Relaxed structures from a DFT study of the reaction O-H* + GaCl3 → O-GaCl2* + HCl (first ligand exchange) on α-cristobalite SiO2(101) with 4.9 single silanols per nm²

They can include metastable forms, forms that only their symmetry keeps from distorting, and reference structures, such as a clean host or a free molecule. Many lattices were held, and may come from another functional. Learned potentials proposed many of the starting structures, and made any amorphous part.

A slab (3 Cl, 1 Ga, 16 H, 64 O and 32 Si atoms), relaxed in r2SCAN+rVV10 with the first 40 atoms held:
116
Lattice="12.8567 0 0 -2.0524 12.6918 0 0 0 25" pbc="T T F"
H 7.08 2.814 6
H 3.353 5.987 6
H -0.375 9.16 6
H 8.755 12.333 6
H 1.73 0.184 6.474
H 10.859 3.357 6.474
H 7.132 6.53 6.474
H 3.405 9.703 6.474
O 5.86 1.102 7.332
O 2.133 4.275 7.332
O 11.262 7.448 7.332
O 7.535 10.621 7.332
Si 6.589 2.542 7.355
Si 2.862 5.715 7.355
Si -0.866 8.888 7.355
Si 8.264 12.061 7.355
Si 2.254 0.295 7.843
O 9.267 0.518 7.774
Si 11.383 3.467 7.843
O 5.539 3.691 7.774
Si 7.656 6.64 7.843
O 1.812 6.864 7.774
Si 3.929 9.813 7.843
O 10.941 10.037 7.774
O 0 2.816 7.898
O 9.129 5.989 7.898
O 5.402 9.162 7.898
O 1.675 12.335 7.898
Si 5.232 0.017 8.345
O 2.383 1.84 8.29
Si 1.505 3.19 8.345
O 11.512 5.013 8.29
Si 10.634 6.363 8.345
O 7.785 8.186 8.29
Si 6.907 9.536 8.345
O 4.058 11.358 8.29
O 7.806 2.577 8.414
O 4.078 5.75 8.414
O 0.351 8.923 8.414
O 9.481 12.096 8.414
Si 9.102 1.719 8.845
Si 10.778 11.24 8.848
O 10.41 2.67 8.865
Si 5.379 4.891 8.855
O 6.681 5.847 8.866
Si 1.649 8.067 8.856
O 2.953 9.022 8.868
O -0.77 12.19 8.867
O 5.33 0.65 9.818
O 1.55 3.795 9.844
O 10.64 7.005 9.827
O 6.914 10.158 9.836
O 8.877 1.124 10.325
O 10.557 10.687 10.347
O 5.183 4.313 10.353
O 1.436 7.533 10.368
Si 4.65 0.411 11.244
O 1.775 11.699 11.214
O 0.079 2.169 11.29
Si 0.911 3.558 11.305
O 9.24 5.329 11.27
Si 10.002 6.757 11.29
O 5.488 8.501 11.298
Si 6.281 9.915 11.301
O 3.616 1.62 11.502
O -0.067 4.791 11.643
O 5.267 11.127 11.649
O 8.983 7.953 11.659
Si 9.41 1.329 11.836
Si 5.698 4.509 11.88
Si 1.932 7.705 11.902
Si 11.061 10.871 11.872
O 10.87 0.652 11.996
O -0.312 10.239 12.014
O 7.168 3.879 12.074
O 3.399 7.074 12.084
O 9.567 2.89 12.205
O 5.786 6.069 12.274
O 2.055 9.278 12.321
Si 1.211 10.639 12.284
O -1.646 12.427 12.301
O 5.759 0.388 12.413
Si 12.38 1.09 12.358
O 2.071 3.505 12.439
Si 8.711 4.255 12.371
O 11.192 6.767 12.383
Si 4.942 7.439 12.4
O 7.454 9.933 12.41
Si 3.429 2.672 12.719
O 8.377 0.582 12.827
O 4.665 3.702 12.843
Si -0.355 5.913 12.779
Si 8.782 9.09 12.807
O 10.049 10.093 12.841
Si 5.06 12.265 12.789
O 0.9 6.933 12.869
O 12.507 1.818 13.812
O 1.395 11.404 13.771
H 1.368 12.389 13.803
O 8.842 4.856 13.867
O 5.187 8.021 13.892
O 3.293 1.688 14.017
H 9.723 5.068 14.201
O -0.698 5.188 14.19
O 4.781 11.629 14.248
H -0.359 4.296 14.324
H 4.475 8.495 14.344
O 8.65 8.472 14.29
H 7.863 7.957 14.495
H 12.428 1.269 14.597
H 5.514 11.278 14.76
H 3.613 1.915 14.895
Cl 2.61 9.021 15.707
Ga 1.295 10.727 15.659
Cl -0.787 10.269 15.788
Cl 1.973 12.489 16.683

A slab (3 Cl, 1 Ga, 16 H, 64 O and 32 Si atoms), relaxed in r2SCAN+rVV10 with the first 40 atoms held:
116
Lattice="12.8567 0 0 -2.0524 12.6918 0 0 0 25" pbc="T T F"
H 7.08 2.814 6
H 3.353 5.987 6
H -0.375 9.16 6
H 8.755 12.333 6
H 1.73 0.184 6.474
H 10.859 3.357 6.474
H 7.132 6.53 6.474
H 3.405 9.703 6.474
O 5.86 1.102 7.332
O 2.133 4.275 7.332
O 11.262 7.448 7.332
O 7.535 10.621 7.332
Si 6.589 2.542 7.355
Si 2.862 5.715 7.355
Si -0.866 8.888 7.355
Si 8.264 12.061 7.355
Si 2.254 0.295 7.843
O 9.267 0.518 7.774
Si 11.383 3.467 7.843
O 5.539 3.691 7.774
Si 7.656 6.64 7.843
O 1.812 6.864 7.774
Si 3.929 9.813 7.843
O 10.941 10.037 7.774
O 0 2.816 7.898
O 9.129 5.989 7.898
O 5.402 9.162 7.898
O 1.675 12.335 7.898
Si 5.232 0.017 8.345
O 2.383 1.84 8.29
Si 1.505 3.19 8.345
O 11.512 5.013 8.29
Si 10.634 6.363 8.345
O 7.785 8.186 8.29
Si 6.907 9.536 8.345
O 4.058 11.358 8.29
O 7.806 2.577 8.414
O 4.078 5.75 8.414
O 0.351 8.923 8.414
O 9.481 12.096 8.414
Si 1.645 8.065 8.848
Si 9.103 1.719 8.853
O 10.408 2.669 8.868
Si 5.379 4.896 8.857
O 6.683 5.849 8.864
O 2.955 9.015 8.868
Si 10.783 11.237 8.853
O -0.774 12.196 8.864
O 5.233 0.642 9.839
O 1.535 3.817 9.827
O 10.647 7.003 9.825
O 6.995 10.161 9.825
O 1.398 7.49 10.335
O 10.612 10.652 10.347
O 8.87 1.146 10.351
O 5.192 4.371 10.374
O 0.05 2.175 11.248
O 9.26 5.294 11.248
O 5.511 8.468 11.186
Si 6.321 9.868 11.249
Si 4.56 0.399 11.285
Si 0.866 3.574 11.273
Si 10.003 6.737 11.278
O 1.729 11.672 11.263
O 5.272 11.076 11.525
O -0.144 4.794 11.586
O 8.961 7.921 11.634
O 3.591 1.617 11.677
Si 9.388 1.318 11.877
Si 5.667 4.566 11.914
Si 1.909 7.671 11.857
Si 11.072 10.867 11.888
O 10.859 0.695 12.042
O 3.385 7.029 11.998
O 7.143 3.959 12.131
O -0.318 10.242 12.159
O -1.659 12.437 12.248
O 9.474 2.868 12.311
Si 4.896 7.486 12.318
O 2.065 9.232 12.254
O 5.756 0.356 12.399
Si 12.393 1.108 12.359
O 2.024 3.59 12.396
Si 8.697 4.285 12.394
O 5.756 6.123 12.365
O 11.174 6.775 12.391
O 7.42 9.878 12.426
Si 1.233 10.613 12.398
Si 5.04 12.199 12.645
O 8.356 0.477 12.829
Si 3.352 2.766 12.812
O 4.629 3.762 12.847
Si -0.378 5.893 12.754
O 0.899 6.889 12.846
Si 8.779 9.049 12.796
O 10 10.105 12.816
O 5.001 8.383 13.686
O 12.563 1.805 13.814
O 8.903 4.983 13.849
O 1.522 11.269 13.849
H 5.022 10.37 14.004
O 4.678 11.293 14.031
H 9.806 4.99 14.2
O -0.728 5.152 14.157
O 3.037 2.147 14.261
H -0.332 4.288 14.323
H 8.507 7.424 14.307
O 8.644 8.376 14.253
H 0.218 1.304 14.469
H 4.49 8.139 14.47
H 3.715 1.692 14.781
H 0.075 11.852 14.766
Ga 2.922 11.276 15.013
Cl -0.896 12.123 15.601
Cl 5.079 0.438 16.077
Cl 3.137 9.434 16.089

A slab (3 Cl, 1 Ga, 16 H, 64 O and 32 Si atoms), relaxed in r2SCAN+rVV10 with the first 40 atoms held:
116
Lattice="12.8567 0 0 -2.0524 12.6918 0 0 0 25" pbc="T T F"
H 7.08 2.814 6
H 3.353 5.987 6
H -0.375 9.16 6
H 8.755 12.333 6
H 1.73 0.184 6.474
H 10.859 3.357 6.474
H 7.132 6.53 6.474
H 3.405 9.703 6.474
O 5.86 1.102 7.332
O 2.133 4.275 7.332
O 11.262 7.448 7.332
O 7.535 10.621 7.332
Si 6.589 2.542 7.355
Si 2.862 5.715 7.355
Si -0.866 8.888 7.355
Si 8.264 12.061 7.355
Si 2.254 0.295 7.843
O 9.267 0.518 7.774
Si 11.383 3.467 7.843
O 5.539 3.691 7.774
Si 7.656 6.64 7.843
O 1.812 6.864 7.774
Si 3.929 9.813 7.843
O 10.941 10.037 7.774
O 0 2.816 7.898
O 9.129 5.989 7.898
O 5.402 9.162 7.898
O 1.675 12.335 7.898
Si 5.232 0.017 8.345
O 2.383 1.84 8.29
Si 1.505 3.19 8.345
O 11.512 5.013 8.29
Si 10.634 6.363 8.345
O 7.785 8.186 8.29
Si 6.907 9.536 8.345
O 4.058 11.358 8.29
O 7.806 2.577 8.414
O 4.078 5.75 8.414
O 0.351 8.923 8.414
O 9.481 12.096 8.414
Si 9.107 1.72 8.854
O 10.409 2.675 8.866
Si 5.379 4.895 8.858
O 6.683 5.848 8.864
Si 1.65 8.067 8.854
O 2.955 9.02 8.866
Si 10.775 11.236 8.851
O -0.774 12.188 8.867
O 5.233 0.629 9.843
O 1.529 3.825 9.826
O 10.663 7.004 9.823
O 6.964 10.186 9.815
O 10.528 10.651 10.334
O 8.922 1.148 10.358
O 5.192 4.363 10.374
O 1.451 7.507 10.357
O 0.11 2.123 11.239
O 9.242 5.298 11.222
O 5.501 8.469 11.162
Si 6.288 9.883 11.235
Si 4.568 0.383 11.296
Si 0.869 3.556 11.271
Si 10 6.731 11.262
O 1.694 11.681 11.267
O -0.164 4.751 11.608
O 8.957 7.916 11.604
O 5.235 11.069 11.564
O 3.61 1.621 11.67
Si 9.415 1.342 11.892
Si 5.67 4.558 11.913
Si 1.922 7.7 11.896
Si 11.04 10.818 11.861
O -0.353 10.162 12.009
O 10.886 0.738 12.132
O 7.145 3.95 12.136
O 3.41 7.111 12.11
O 9.495 2.896 12.309
O 5.779 6.119 12.341
Si 4.949 7.5 12.348
O 2.028 9.257 12.321
O -1.667 12.376 12.258
O 5.762 0.338 12.4
Si 12.444 1.083 12.38
O 2.03 3.594 12.393
Si 8.696 4.297 12.385
O 11.162 6.761 12.387
O 7.419 9.91 12.384
Si 1.153 10.62 12.376
Si -0.384 5.884 12.75
Si 5.057 12.214 12.679
O 8.364 0.51 12.818
Si 3.358 2.764 12.799
O 0.895 6.872 12.833
Si 8.735 9.037 12.755
O 10.004 10.036 12.83
O 4.628 3.765 12.856
O -0.176 1.761 13.839
O 8.927 5.018 13.828
O 5.15 8.333 13.752
O 1.28 11.368 13.799
H 4.914 10.363 14.001
O 4.883 11.341 14.107
H 0.717 1.683 14.207
O 2.992 2.124 14.239
H 9.823 4.952 14.191
O -0.748 5.178 14.17
H 6.012 8.219 14.183
O 8.369 8.318 14.165
H 8.706 7.426 14.315
H -0.331 4.333 14.375
H 1.584 10.913 14.599
H 3.663 1.6 14.701
Cl 5.832 1.214 15.659
Ga 4.421 11.877 15.984
Cl 2.862 10.439 16.4
Cl 6.242 11.588 17.033

A slab (3 Cl, 1 Ga, 16 H, 64 O and 32 Si atoms), relaxed in r2SCAN+rVV10 with the first 40 atoms held:
116
Lattice="12.8567 0 0 -2.0524 12.6918 0 0 0 25" pbc="T T F"
H 7.08 2.814 6
H 3.353 5.987 6
H -0.375 9.16 6
H 8.755 12.333 6
H 1.73 0.184 6.474
H 10.859 3.357 6.474
H 7.132 6.53 6.474
H 3.405 9.703 6.474
O 5.86 1.102 7.332
O 2.133 4.275 7.332
O 11.262 7.448 7.332
O 7.535 10.621 7.332
Si 6.589 2.542 7.355
Si 2.862 5.715 7.355
Si -0.866 8.888 7.355
Si 8.264 12.061 7.355
Si 2.254 0.295 7.843
O 9.267 0.518 7.774
Si 11.383 3.467 7.843
O 5.539 3.691 7.774
Si 7.656 6.64 7.843
O 1.812 6.864 7.774
Si 3.929 9.813 7.843
O 10.941 10.037 7.774
O 0 2.816 7.898
O 9.129 5.989 7.898
O 5.402 9.162 7.898
O 1.675 12.335 7.898
Si 5.232 0.017 8.345
O 2.383 1.84 8.29
Si 1.505 3.19 8.345
O 11.512 5.013 8.29
Si 10.634 6.363 8.345
O 7.785 8.186 8.29
Si 6.907 9.536 8.345
O 4.058 11.358 8.29
O 7.806 2.577 8.414
O 4.078 5.75 8.414
O 0.351 8.923 8.414
O 9.481 12.096 8.414
Si 1.651 8.063 8.848
Si 9.101 1.718 8.854
O 10.408 2.67 8.866
Si 5.38 4.894 8.853
O 6.681 5.851 8.864
O 2.95 9.025 8.867
Si 10.784 11.237 8.856
O -0.773 12.197 8.865
O 5.218 0.676 9.818
O 1.522 3.826 9.826
O 10.646 7.01 9.824
O 6.939 10.191 9.815
O 8.867 1.145 10.347
O 1.463 7.464 10.337
O 5.202 4.329 10.355
O 10.646 10.647 10.358
O 5.427 8.561 11.209
Si 6.237 9.963 11.242
Si 4.55 0.507 11.27
O -0.005 2.25 11.271
Si 0.838 3.633 11.272
O 9.205 5.357 11.261
Si 9.975 6.783 11.271
O 1.691 11.783 11.296
O 5.223 11.187 11.537
O 3.562 1.724 11.618
O -0.149 4.879 11.564
O 8.956 7.997 11.594
Si 9.363 1.347 11.878
Si 5.673 4.578 11.887
Si 1.933 7.706 11.867
Si 11.049 10.914 11.908
O 10.831 0.718 12.066
O 3.404 7.116 12.146
O 7.135 3.956 12.158
O 5.803 6.153 12.227
O 2.049 9.298 12.151
O -1.691 12.491 12.206
O 9.49 2.911 12.256
O -0.334 10.327 12.27
Si 1.227 10.657 12.347
O 5.735 0.498 12.37
Si 12.358 1.157 12.366
O 1.991 3.658 12.404
Si 8.689 4.307 12.395
O 11.135 6.83 12.399
Si 4.951 7.515 12.362
O 7.38 9.976 12.386
Si -0.395 5.967 12.742
Si 8.711 9.123 12.739
Si 4.98 12.287 12.7
O 8.322 0.555 12.846
Si 3.331 2.838 12.791
O 4.602 3.84 12.842
O 0.87 6.977 12.838
O 9.972 10.134 12.823
O 12.549 1.823 13.831
O 5.182 8.219 13.813
O 8.936 4.968 13.86
O 1.67 11.248 13.858
H 2.653 11.355 13.972
O -0.743 5.221 14.143
O 4.506 11.506 14.062
O 3.017 2.167 14.218
H 9.843 4.922 14.197
H 6.079 8.156 14.175
O 8.354 8.42 14.162
H 4.916 10.658 14.28
H -0.268 4.41 14.361
H 8.824 7.616 14.409
H 0.225 1.328 14.469
H 3.673 1.746 14.789
Cl -1.17 11.864 15.437
Ga 0.89 11.323 15.712
Cl 1.242 9.343 16.407
Cl 4.227 0.187 16.473

A slab (3 Cl, 1 Ga, 16 H, 64 O and 32 Si atoms), relaxed in r2SCAN+rVV10 with the first 40 atoms held:
116
Lattice="12.8567 0 0 -2.0524 12.6918 0 0 0 25" pbc="T T F"
H 7.08 2.814 6
H 3.353 5.987 6
H -0.375 9.16 6
H 8.755 12.333 6
H 1.73 0.184 6.474
H 10.859 3.357 6.474
H 7.132 6.53 6.474
H 3.405 9.703 6.474
O 5.86 1.102 7.332
O 2.133 4.275 7.332
O 11.262 7.448 7.332
O 7.535 10.621 7.332
Si 6.589 2.542 7.355
Si 2.862 5.715 7.355
Si -0.866 8.888 7.355
Si 8.264 12.061 7.355
Si 2.254 0.295 7.843
O 9.267 0.518 7.774
Si 11.383 3.467 7.843
O 5.539 3.691 7.774
Si 7.656 6.64 7.843
O 1.812 6.864 7.774
Si 3.929 9.813 7.843
O 10.941 10.037 7.774
O 0 2.816 7.898
O 9.129 5.989 7.898
O 5.402 9.162 7.898
O 1.675 12.335 7.898
Si 5.232 0.017 8.345
O 2.383 1.84 8.29
Si 1.505 3.19 8.345
O 11.512 5.013 8.29
Si 10.634 6.363 8.345
O 7.785 8.186 8.29
Si 6.907 9.536 8.345
O 4.058 11.358 8.29
O 7.806 2.577 8.414
O 4.078 5.75 8.414
O 0.351 8.923 8.414
O 9.481 12.096 8.414
Si 9.109 1.721 8.849
Si 10.773 11.235 8.849
O 10.41 2.677 8.866
Si 5.38 4.896 8.858
O 6.684 5.848 8.864
Si 1.649 8.065 8.855
O 2.954 9.02 8.866
O -0.773 12.185 8.868
O 1.538 3.824 9.826
O 10.664 7.006 9.822
O 6.963 10.183 9.817
O 5.236 0.604 9.858
O 8.929 1.147 10.35
O 10.498 10.651 10.326
O 5.199 4.362 10.374
O 1.447 7.497 10.354
O 0.147 2.1 11.232
O 9.256 5.29 11.219
O 5.509 8.456 11.162
Si 6.294 9.869 11.239
Si 4.594 0.366 11.323
Si 0.888 3.54 11.273
Si 10.011 6.724 11.265
O 1.748 11.653 11.348
O -0.159 4.721 11.62
O 8.965 7.902 11.617
O 5.236 11.053 11.573
O 3.631 1.6 11.697
Si 11.042 10.798 11.843
Si 9.445 1.338 11.875
Si 5.69 4.554 11.91
Si 1.929 7.678 11.891
O -0.356 10.122 11.924
O 10.913 0.726 12.1
O 7.164 3.94 12.126
O 3.419 7.084 12.081
O -1.643 12.353 12.25
O 9.521 2.889 12.299
O 5.795 6.113 12.348
Si 4.951 7.487 12.345
O 2.034 9.232 12.322
O 5.787 0.338 12.438
Si 12.47 1.06 12.366
O 2.052 3.581 12.393
Si 8.716 4.286 12.38
O 11.178 6.747 12.383
O 7.425 9.898 12.388
Si 1.122 10.57 12.393
Si 5.093 12.209 12.677
O 8.398 0.503 12.795
Si 3.382 2.761 12.808
Si -0.374 5.864 12.753
O 0.913 6.841 12.83
Si 8.744 9.029 12.763
O 10.014 10.027 12.826
O 4.654 3.757 12.856
O 5.118 8.325 13.747
O -0.168 1.738 13.828
O 8.942 4.999 13.827
O 0.99 11.173 13.877
H 4.965 10.394 14.066
O 4.948 11.375 14.129
H 0.707 1.629 14.227
H 9.835 4.929 14.195
O -0.745 5.166 14.175
O 8.391 8.325 14.182
O 3.028 2.142 14.262
H 8.742 7.442 14.347
H 5.93 8.176 14.252
H -0.328 4.324 14.387
H 1.716 11.454 14.448
H 3.69 1.64 14.755
Ga 4.807 11.994 16.034
Cl 2.727 12.654 16.087
Cl 8.244 0.903 16.184
Cl 5.163 10.115 16.97

A slab (3 Cl, 1 Ga, 16 H, 64 O and 32 Si atoms), relaxed in r2SCAN+rVV10 with the first 40 atoms held:
116
Lattice="12.8567 0 0 -2.0524 12.6918 0 0 0 25" pbc="T T F"
H 7.08 2.814 6
H 3.353 5.987 6
H -0.375 9.16 6
H 8.755 12.333 6
H 1.73 0.184 6.474
H 10.859 3.357 6.474
H 7.132 6.53 6.474
H 3.405 9.703 6.474
O 5.86 1.102 7.332
O 2.133 4.275 7.332
O 11.262 7.448 7.332
O 7.535 10.621 7.332
Si 6.589 2.542 7.355
Si 2.862 5.715 7.355
Si -0.866 8.888 7.355
Si 8.264 12.061 7.355
Si 2.254 0.294 7.843
O 9.266 0.518 7.774
Si 11.383 3.467 7.843
O 5.539 3.691 7.774
Si 7.656 6.64 7.843
O 1.812 6.864 7.774
Si 3.929 9.813 7.843
O 10.942 10.037 7.774
O 0 2.816 7.898
O 9.129 5.989 7.898
O 5.402 9.162 7.898
O 1.675 12.335 7.898
Si 5.232 0.017 8.345
O 2.383 1.84 8.29
Si 1.505 3.19 8.345
O 11.512 5.013 8.29
Si 10.634 6.363 8.345
O 7.785 8.186 8.29
Si 6.907 9.536 8.345
O 4.058 11.358 8.29
O 7.806 2.577 8.414
O 4.078 5.75 8.414
O 0.351 8.923 8.414
O 9.48 12.096 8.414
Si 1.645 8.066 8.85
Si 10.777 11.238 8.85
Si 9.108 1.72 8.855
O 10.41 2.674 8.867
Si 5.378 4.896 8.861
O 6.683 5.848 8.866
O 2.957 9.014 8.87
O -0.773 12.19 8.866
O 5.248 0.619 9.848
O 1.541 3.833 9.821
O 10.66 7.009 9.82
O 6.987 10.153 9.83
O 1.395 7.496 10.34
O 10.541 10.659 10.334
O 8.925 1.155 10.362
O 5.185 4.38 10.384
O 0.127 2.113 11.21
O 9.243 5.302 11.219
O 5.511 8.466 11.215
Si 4.601 0.356 11.305
Si 0.882 3.546 11.261
Si 10.005 6.734 11.264
Si 6.332 9.863 11.264
O 1.745 11.644 11.278
O -0.161 4.727 11.608
O 8.969 7.917 11.624
O 5.293 11.07 11.563
O 3.627 1.581 11.683
Si 9.429 1.355 11.892
Si 5.658 4.558 11.928
Si 1.897 7.656 11.867
Si 11.062 10.832 11.857
O 3.379 7.024 11.997
O -0.332 10.166 11.999
O 10.902 0.752 12.123
O 7.141 3.964 12.134
O 9.496 2.908 12.312
Si 4.885 7.48 12.334
O 2.034 9.204 12.314
O -1.638 12.391 12.254
O 5.795 0.318 12.412
Si 12.462 1.09 12.365
O 2.045 3.571 12.382
Si 8.693 4.308 12.384
O 5.734 6.11 12.404
O 11.175 6.746 12.378
O 7.442 9.867 12.431
Si 1.182 10.582 12.375
Si 5.101 12.206 12.681
O 8.389 0.524 12.829
Si 3.363 2.732 12.798
Si -0.388 5.854 12.752
O 0.899 6.835 12.838
Si 8.79 9.028 12.8
O 10.023 10.073 12.826
O 4.633 3.732 12.862
O 4.972 8.382 13.707
O -0.161 1.79 13.816
O 8.898 5.034 13.827
O 1.325 11.304 13.812
H 5.008 10.333 13.953
O 4.961 11.307 14.097
H 0.729 1.709 14.19
O 2.979 2.093 14.236
H 9.796 5.021 14.19
O -0.756 5.143 14.167
O 8.648 8.33 14.245
H -0.399 4.262 14.333
H 8.549 7.372 14.277
H 4.623 8.027 14.532
H 1.623 10.806 14.588
H 3.612 1.503 14.671
Cl 5.65 0.969 15.801
Ga 4.452 11.696 15.98
Cl 3.043 10.058 16.237
Cl 6.249 11.515 17.088

A slab (3 Cl, 1 Ga, 16 H, 64 O and 32 Si atoms), relaxed in r2SCAN+rVV10 with the first 40 atoms held:
116
Lattice="12.8567 0 0 -2.0524 12.6918 0 0 0 25" pbc="T T F"
H 7.08 2.814 6
H 3.353 5.987 6
H -0.375 9.16 6
H 8.755 12.333 6
H 1.73 0.184 6.474
H 10.859 3.357 6.474
H 7.132 6.53 6.474
H 3.405 9.703 6.474
O 5.86 1.102 7.332
O 2.133 4.275 7.332
O 11.262 7.448 7.332
O 7.535 10.621 7.332
Si 6.589 2.542 7.355
Si 2.862 5.715 7.355
Si -0.866 8.888 7.355
Si 8.264 12.061 7.355
Si 2.254 0.295 7.843
O 9.267 0.518 7.774
Si 11.383 3.467 7.843
O 5.539 3.691 7.774
Si 7.656 6.64 7.843
O 1.812 6.864 7.774
Si 3.929 9.813 7.843
O 10.941 10.037 7.774
O 0 2.816 7.898
O 9.129 5.989 7.898
O 5.402 9.162 7.898
O 1.675 12.335 7.898
Si 5.232 0.017 8.345
O 2.383 1.84 8.29
Si 1.505 3.19 8.345
O 11.512 5.013 8.29
Si 10.634 6.363 8.345
O 7.785 8.186 8.29
Si 6.907 9.536 8.345
O 4.058 11.358 8.29
O 7.806 2.577 8.414
O 4.078 5.75 8.414
O 0.351 8.923 8.414
O 9.481 12.096 8.414
Si 9.107 1.719 8.854
O 10.409 2.675 8.866
Si 5.38 4.896 8.857
O 6.683 5.848 8.865
Si 1.65 8.067 8.854
O 2.956 9.021 8.867
Si 10.775 11.236 8.851
O -0.774 12.188 8.867
O 5.235 0.628 9.844
O 1.526 3.821 9.829
O 10.66 7.004 9.823
O 6.966 10.19 9.813
O 10.528 10.647 10.333
O 8.921 1.146 10.357
O 5.193 4.363 10.373
O 1.454 7.507 10.357
O 0.103 2.129 11.249
O 9.243 5.299 11.229
O 5.504 8.47 11.158
Si 6.287 9.886 11.231
Si 4.569 0.385 11.296
Si 0.868 3.558 11.276
Si 9.999 6.733 11.264
O 1.688 11.687 11.267
O -0.159 4.76 11.614
O 8.956 7.918 11.607
O 5.232 11.07 11.557
O 3.615 1.627 11.668
Si 9.413 1.338 11.891
Si 5.673 4.56 11.912
Si 1.926 7.705 11.894
Si 11.041 10.817 11.859
O -0.353 10.16 12.01
O 10.883 0.731 12.132
O 7.146 3.949 12.138
O 3.414 7.115 12.111
O -1.665 12.377 12.249
O 9.495 2.892 12.306
O 5.783 6.121 12.337
Si 4.954 7.502 12.346
O 2.033 9.264 12.314
O 5.759 0.334 12.405
Si 12.441 1.079 12.383
O 2.03 3.592 12.398
Si 8.698 4.294 12.388
O 11.163 6.768 12.386
O 7.418 9.918 12.38
Si 1.153 10.622 12.375
Si 5.055 12.209 12.678
O 8.362 0.507 12.817
Si 3.362 2.766 12.8
Si -0.381 5.895 12.751
O 0.899 6.883 12.833
Si 8.732 9.044 12.754
O 10.004 10.038 12.83
O 4.628 3.772 12.856
O 5.161 8.337 13.748
O -0.183 1.74 13.849
O 8.929 5.007 13.834
O 1.282 11.366 13.8
H 4.923 10.347 13.984
O 4.889 11.324 14.1
H 0.708 1.659 14.218
O 3.007 2.122 14.241
H 9.824 4.939 14.197
O -0.75 5.204 14.177
H 6.026 8.225 14.173
O 8.356 8.333 14.166
H 8.719 7.457 14.343
H -0.287 4.397 14.426
H 1.584 10.903 14.596
H 3.682 1.598 14.697
Cl 5.834 1.169 15.683
Ga 4.43 11.829 15.984
Cl 2.874 10.383 16.382
Cl 6.249 11.538 17.036

A slab (2 Cl, 1 Ga, 15 H, 64 O and 32 Si atoms), relaxed in r2SCAN+rVV10 with the first 40 atoms held:
114
Lattice="12.8567 0 0 -2.0524 12.6918 0 0 0 25" pbc="T T F"
H 7.08 2.814 6
H 3.353 5.987 6
H -0.375 9.16 6
H 8.755 12.333 6
H 1.73 0.184 6.474
H 10.859 3.357 6.474
H 7.132 6.53 6.474
H 3.405 9.703 6.474
O 5.86 1.102 7.332
O 2.133 4.275 7.332
O 11.262 7.448 7.332
O 7.535 10.621 7.332
Si 6.589 2.542 7.355
Si 2.862 5.715 7.355
Si -0.866 8.888 7.355
Si 8.264 12.061 7.355
Si 2.254 0.295 7.843
O 9.267 0.518 7.774
Si 11.383 3.467 7.843
O 5.539 3.691 7.774
Si 7.656 6.64 7.843
O 1.812 6.864 7.774
Si 3.929 9.813 7.843
O 10.941 10.037 7.774
O 0 2.816 7.898
O 9.129 5.989 7.898
O 5.402 9.162 7.898
O 1.675 12.335 7.898
Si 5.232 0.017 8.345
O 2.383 1.84 8.29
Si 1.505 3.19 8.345
O 11.512 5.013 8.29
Si 10.634 6.363 8.345
O 7.785 8.186 8.29
Si 6.907 9.536 8.345
O 4.058 11.358 8.29
O 7.806 2.577 8.414
O 4.078 5.75 8.414
O 0.351 8.923 8.414
O 9.481 12.096 8.414
Si 9.106 1.718 8.856
O 10.407 2.674 8.867
Si 5.379 4.895 8.856
O 6.682 5.848 8.865
Si 1.65 8.066 8.852
O 2.955 9.02 8.865
Si 10.781 11.237 8.855
O -0.775 12.195 8.864
O 5.223 0.656 9.832
O 1.511 3.839 9.817
O 10.648 7.003 9.825
O 6.966 10.189 9.813
O 1.451 7.487 10.347
O 10.592 10.651 10.349
O 8.911 1.142 10.36
O 5.189 4.35 10.367
O 0.048 2.181 11.241
O 9.208 5.328 11.249
O 5.47 8.501 11.162
Si 6.266 9.91 11.227
Si 4.532 0.429 11.274
Si 0.829 3.603 11.255
Si 9.975 6.758 11.266
O 1.682 11.715 11.25
O 5.223 11.114 11.523
O 3.568 1.664 11.647
O -0.191 4.814 11.58
O 8.944 7.959 11.594
Si 9.382 1.341 11.9
Si 5.651 4.566 11.908
Si 1.92 7.717 11.882
Si 11.058 10.865 11.889
O 3.4 7.115 12.119
O 10.855 0.751 12.16
O 7.12 3.954 12.162
O 2.045 9.283 12.242
O -0.336 10.248 12.157
O -1.684 12.437 12.243
O 9.46 2.9 12.302
O 5.774 6.132 12.304
Si 4.94 7.511 12.343
O 5.726 0.405 12.387
Si 12.41 1.129 12.383
O 1.992 3.648 12.372
Si 8.672 4.307 12.399
O 11.133 6.802 12.395
O 7.389 9.944 12.387
Si 1.208 10.662 12.41
Si -0.402 5.931 12.74
Si 8.721 9.085 12.743
Si 4.998 12.235 12.652
O 8.328 0.503 12.828
Si 3.311 2.805 12.78
O 0.875 6.921 12.827
O 9.983 10.091 12.824
O 4.593 3.792 12.851
O -0.201 1.806 13.842
O 5.172 8.316 13.752
O 1.501 11.332 13.833
O 8.918 5.002 13.851
O 4.622 11.356 14.042
H 4.947 10.431 14.066
H 0.707 1.763 14.181
O 2.904 2.171 14.21
H 9.824 4.954 14.19
O -0.759 5.206 14.153
H 6.033 8.181 14.177
O 8.364 8.371 14.161
H 8.755 7.509 14.343
H -0.323 4.371 14.358
H 3.553 1.677 14.739
Ga 2.833 11.396 15.04
Cl 5.036 0.643 15.965
Cl 3.096 9.67 16.248
